Simulation summary

Cu (Fm-3m), Cl-P pair (Cl on Cu's site and P on Cu's site), 108-site supercell, 3.65 Å apart, on lattice sites 3.57 Å apart, sharing 4 host neighbours
functional: DFT-r2SCAN
remark: this method missed its lab check on indium's pairs in Cu and Ag
E_bind (> 0 attractive, < 0 repulsive): 0.136 eV